DFT results

* tetragonal CaRu<sub>2</sub>BSn<sub>2</sub> in P4/mmm: HSE06 theoretical band gap 0.00 eV
* tetragonal SrAu<sub>2</sub>Ge<sub>2</sub> in P4/nmm, (110) slab, thickness t = 8.9 Å: HSE06 theoretical band gap 0.00 eV
* tetragonal WMn<sub>2</sub>Ga in P4/mmm, (110) slab, thickness t = 8.4 Å: PET-OMat-S (machine-learned potential) surface energy 2.17 J/m2
* WNi8 in I4/mmm: MEAM (force field) lowest optical phonon at the zone centre (negative if imaginary) 159.7 cm⁻¹